DFT results

Formula, Space group, Case, Method, Remark, Density of states within about 0.4 eV of the Fermi level [states/eV per atom], Spin polarisation near the Fermi level [%], Net spin moment of the cell [μB], Largest spin moment on one atom [μB]
RhCo₃Ni₂Al₆, "Fmmm, #69", "iron substituting for nickel, 1 of 4 replaced", r²SCAN, doubtful, 0.268, 20.36, 3.147, 1.053